DFT results

Formula  Symmetry  System  Theory  Density of states at the Fermi level [states/eV per atom]  Energy relative to the unstrained cell [meV/atom]  Uniaxial stress, positive in tension [GPa]
WMoO4  Cmmm  -0.75% uniaxial strain along [010]  r²SCAN  0.287  1.314  -4.965